Simulation summary

We ran DFT (r2SCAN) on In2Ge in Fm-3m (remark: doubtful) and found that its average DOS within approximately ±0.2 eV of the Fermi level is 0.229 states/eV per atom.
We ran hybrid DFT (HSE06) on YIn2As3 in I4/mmm and found that its average DOS within approximately ±0.2 eV of the Fermi level is 0.312 states/eV per atom.
When MnCo7 in I4/mmm is calculated with DFT (PBEsol), the average DOS within approximately ±0.2 eV of the Fermi level is 1.363 states/eV per atom, the near-EF spin polarization is -72.91 % and the maximum spin magnetic moment on a single atom is 2.833 μB.
We ran DFT (r2SCAN) on MnCuZn6 in P4/mmm (+3% biaxial strain in the (001) plane, other dimensions held) and found that its average DOS within approximately ±0.2 eV of the Fermi level is 0.253 states/eV per atom, its near-EF spin polarization is -19.53 % and its maximum spin magnetic moment on a single atom is 3.847 μB.
We ran DFT (LDA) on MoNi3Co2 in P-6m2 and found that its average DOS within approximately ±0.2 eV of the Fermi level is 1.124 states/eV per atom, its near-EF spin polarization is -47.94 %, its maximum spin magnetic moment on a single atom is 1.627 μB and its mL (most magnetic element) is 0.090 μB.
When HfPd3 in Pm-3m is calculated with LAK, the average DOS within approximately ±0.2 eV of the Fermi level is 0.185 states/eV per atom and the Fermi-surface average of vF is 3.735 10⁵ m/s.
We ran DFT (PBEsol) on Ca2Au6In in Fm-3m and found that its average DOS within approximately ±0.2 eV of the Fermi level is 0.275 states/eV per atom.
We ran DFT (PBEsol) on Sr2Co4CuSb3 in P-4m2 (on the lattice of Sr2Rh4CuSb3) and found that its average DOS within approximately ±0.2 eV of the Fermi level is 1.020 states/eV per atom, its near-EF spin polarization is -22.40 % and its maximum spin magnetic moment on a single atom is 0.714 μB.
We ran rVV10 on Mg3Zr4Al in P4/mmm and found that its average DOS within approximately ±0.2 eV of the Fermi level is 0.782 states/eV per atom.
When palladium diselenide (PdSe2) in Pnnm is calculated with BLYP, the average DOS within approximately ±0.2 eV of the Fermi level is 0.543 states/eV per atom.
When Mo2ReSSe5 in Cm (at 8 GPa) is calculated with rev-vdW-DF2, the average DOS within approximately ±0.2 eV of the Fermi level is 0.381 states/eV per atom.
We ran WC on MnIr2Al3 in P4/mmm (-3.6% biaxial strain in the (110) plane) and found that its average DOS within approximately ±0.2 eV of the Fermi level is 0.424 states/eV per atom, its near-EF spin polarization is -67.70 % and its maximum spin magnetic moment on a single atom is 1.408 μB.